{"formula": "monoclinic NaAsTe2", "sg": "C2", "xc": "r2SCAN+rVV10", "density [g/cm3]": 4.88, "E_compound − E_competing phases [meV atom⁻¹]": 26, "cohesive energy of the solid [eV/atom]": 2.72}